Calculated properties

crystal, system, method, remark, result
α-cristobalite SiO2(101) with 4.9 single silanols per nm², "reaction O-SiHMe(OEt)* + O3 → O-SiMe(OEt)(OOOH)* (oxidant's insertion; following O-H* + SiHMe(OEt)2 → O-SiHMe(OEt)* + EtOH; the grafted Si is bonded to one O of the surface), 1.63 nm² cell", transition-state theory on ωB97M-V//r²SCAN+rVV10, not checked against measurements; one determinant describes ozone poorly, "log10 of the rate of crossing the barrier in s⁻¹ (from the gas at 1 Torr, per free site, 100 °C) -3.9; log10 of the rate of crossing the barrier in s⁻¹ (from the gas at 1 Torr, per free site, 200 °C) -2.7; log10 of the rate of crossing the barrier in s⁻¹ (from the gas at 1 Torr, per free site, 300 °C) -1.9; log10 of the rate of crossing the barrier in s⁻¹ (from the gas at 1 Torr, per free site, 400 °C) -1.3; log10 of the rate constant of crossing the barrier in s⁻¹ (from the adsorbed state, 100 °C) 3.2; log10 of the rate constant of crossing the barrier in s⁻¹ (from the adsorbed state, 200 °C) 5.0"
β-Si3N4(0001) with 6.0 × 10¹⁴ Cl/cm² and 6.0 × 10¹⁴ NH/cm², "etch step (*N)2(*NH)SiCl + HF(g) → (*N)(*NH)SiClF + *NH (HF breaking the Si-N back bond (to *N)), 1.50 nm² supercell", transition-state theory on HSE06-D3(BJ)//r²SCAN+rVV10 with a CCSD(T) cluster correction, r2SCAN+rVV10 missed its lab check on barriers; a higher saddle may lie on the way, "log10 of the rate of crossing the barrier in s⁻¹ (from the gas at 1 Torr, per free site, 25 °C) -28.4; log10 of the rate of crossing the barrier in s⁻¹ (from the gas at 1 Torr, per free site, 250 °C) -15.3; log10 of the rate of crossing the barrier in s⁻¹ (from the gas at 1 Torr, per free site, 600 °C) -8.2; log10 of the rate constant of crossing the barrier in s⁻¹ (from the adsorbed state, 25 °C) -21.9"
clean (110) surface of GaP, "etch step PF3(g) → F (on 1 Ga) + PF2 (on 1 P) (PF3 breaking its P-F bond), surface unit cell of 1.25 nm²", transition-state theory on r²SCAN+rVV10, not checked against measurements, "log10 of the rate of crossing the barrier in s⁻¹ (from the gas at 1 Torr, per free site, 25 °C) -0.2; log10 of the rate of crossing the barrier in s⁻¹ (from the gas at 1 Torr, per free site, 250 °C) 0.3; log10 of the rate of crossing the barrier in s⁻¹ (from the gas at 1 Torr, per free site, 600 °C) 0.7; log10 of the rate constant of crossing the barrier in s⁻¹ (from the adsorbed state, 25 °C) 2.4; log10 of the rate constant of crossing the barrier in s⁻¹ (from the adsorbed state, 250 °C) 6.5; log10 of the rate constant of crossing the barrier in s⁻¹ (from the adsorbed state, 600 °C) 8.7"
hydrogen-terminated silicon (110) with one Si-H bond per top-layer atom, "etch step (*Si)(*SiH)2SiH + NF2(g) → (*Si)(*SiH)2Si• + NHF2(g) (NF2• taking H), 1.25 nm² supercell", transition-state theory on HSE06-D3(BJ)//r²SCAN+rVV10, this method missed its lab check on barriers; semilocal DFT tends to lower or remove radicals' barriers, "log10 of the rate of crossing the barrier in s⁻¹ (from the gas at 1 Torr, per free site, 25 °C) -4.3; log10 of the rate of crossing the barrier in s⁻¹ (from the gas at 1 Torr, per free site, 250 °C) -1.3; log10 of the rate of crossing the barrier in s⁻¹ (from the gas at 1 Torr, per free site, 600 °C) 0.5"
(111)A-oriented GaAs with a clean 2×2 surface, "reaction Al(CH3)3(g) → Al(CH3)2* + CH3* (dissociative adsorption; Al(CH3)2 goes to the As atom and CH3 to the Ga atom) at two bonded surface atoms (bare Ga and bare As), surface cell area 1.66 nm²", transition-state theory on ωB97M-V//r²SCAN+rVV10, r2SCAN+rVV10 missed its lab check on barriers, "log10 of the rate of crossing the barrier in s⁻¹ (from the gas at 1 Torr, per free site, 400 °C) 4.4; log10 of the rate of crossing the barrier in s⁻¹ (from the gas at 1 Torr, per free site, 550 °C) 3.5; log10 of the rate of crossing the barrier in s⁻¹ (from the gas at 1 Torr, per free site, 700 °C) 2.9; log10 of the rate constant of crossing the barrier in s⁻¹ (from the adsorbed state, 400 °C) 12.0; log10 of the rate constant of crossing the barrier in s⁻¹ (from the adsorbed state, 550 °C) 12.1; log10 of the rate constant of crossing the barrier in s⁻¹ (from the adsorbed state, 700 °C) 12.2"
hydrogen-terminated 4H-SiC(000-1) with one C-H bond per top-layer C atom, "etch step (*Si)CH3 + H(g) → *Si• + CH4(g) (H• breaking the last C-Si back bond, from the C side; once the site has reacted with 2 H2), 0.98 nm² supercell", transition-state theory on HSE06-D3(BJ)//r²SCAN+rVV10, this method missed its lab check on barriers; a lower path may exist; on the hexagonally stacked one of this polytype's two terraces; semilocal DFT tends to lower or remove radicals' barriers, "log10 of the rate of crossing the barrier in s⁻¹ (from the gas at 1 Torr, per free site, 25 °C) -0.3; log10 of the rate of crossing the barrier in s⁻¹ (from the gas at 1 Torr, per free site, 250 °C) 2.1; log10 of the rate of crossing the barrier in s⁻¹ (from the gas at 1 Torr, per free site, 600 °C) 3.5"
bixbyite Y2O3(111) ALD starting surface with 3.1 bridging hydroxyls (OH) per nm², "reaction O-Y(C5H5)2* + H2O → O-Y(C5H5)(OH)* + CpH (co-reactant's ligand exchange; following O-H* + YCp3 → O-Y(C5H5)2* + CpH; the grafted Y is bonded to one O and one OH of the surface), surface cell area 1.94 nm²", transition-state theory on rev-vdW-DF2//r²SCAN+rVV10, r2SCAN+rVV10 missed its lab check on barriers; the barrier may be largely the molecule's release from another site, "log10 of the rate of crossing the barrier in s⁻¹ (from the gas at 1 Torr, per free site, 200 °C) 2.8; log10 of the rate of crossing the barrier in s⁻¹ (from the gas at 1 Torr, per free site, 300 °C) 2.8; log10 of the rate of crossing the barrier in s⁻¹ (from the gas at 1 Torr, per free site, 400 °C) 2.8; log10 of the rate constant of crossing the barrier in s⁻¹ (from the adsorbed state, 100 °C) 0.3; log10 of the rate constant of crossing the barrier in s⁻¹ (from the adsorbed state, 200 °C) 3.0; log10 of the rate constant of crossing the barrier in s⁻¹ (from the adsorbed state, 300 °C) 4.7"
"non-crystalline Si2N2O with functional groups at areal densities of 1.7 nm⁻² (NH2), 3.4 nm⁻² (OH) and 3.4 nm⁻² (NH)", "etch step (*N)(*O)2Si(OH) + H2O(g) → (*O)2Si(OH)2 + *NH (H2O breaking the Si-N back bond, with a neighbouring group of the surface as the proton's relay), reacting Si initially has nearest neighbors O at 1.62, 1.63 and 1.63 Å and N at 1.71 Å and loses its bond to the one at 1.71 Å, 1.18 nm² cell", transition-state theory on r²SCAN+rVV10, "this method missed its lab check on barriers; a higher saddle may lie on the way; a lower path may exist; its edge-sharing tetrahedra may be unusually reactive; one patch of a glass that a learned potential made; one site of one small amorphous model; the surface is metastable, as it has a lower form", "log10 of the rate of crossing the barrier in s⁻¹ (from the gas at 1 Torr, per free site, 250 °C) -1.9; log10 of the rate of crossing the barrier in s⁻¹ (from the gas at 1 Torr, per free site, 600 °C) -0.7; log10 of the rate constant of crossing the barrier in s⁻¹ (from the adsorbed state, 25 °C) -8.4; log10 of the rate constant of crossing the barrier in s⁻¹ (from the adsorbed state, 250 °C) 0.5; log10 of the rate constant of crossing the barrier in s⁻¹ (from the adsorbed state, 600 °C) 5.1"